## CaSnGeO₅ [C2/c, No. 15]
r²SCAN results
hole eff. mass (8° from [101̄]): 2.1 m_0
hole eff. mass (13° from [101]): 4.2 m_0
m_h* along b: 11 m_0